Simulation summary

Within r2SCAN, orthorhombic Ir-Fe-Ga compound Ir2FeGa (space group Cmcm) is found to have a max. atomic moment of 3.37 Bohr magnetons, a saturation magnetic polarisation Js of 0.00 T, an abs(P(EF)) of 0.00 % and a ferromagnetic stabilization energy relative to the lowest competing magnetic order of -80 meV per magnetic atom.
Within r2SCAN, orthorhombic Y-Co-Ir compound Y4Co19Ir (space group Immm) is found to have a mean atomic volume of 14.1 Å³/atom.
tetragonal magnesium aluminum telluride MgAl2Te4 (space group I-4) was studied in r²SCAN+rVV10, where its mean atomic volume equals 32.2 Å³/atom.
Within r2SCAN, triclinic K8SrCdW4ReO20(AsO4) (space group P1) is found to have a calculated density of 4.20 g/cc, a formation energy with respect to competing phases of 37 meV atom⁻¹ and an E_coh per atom of 5.24 eV atom⁻¹.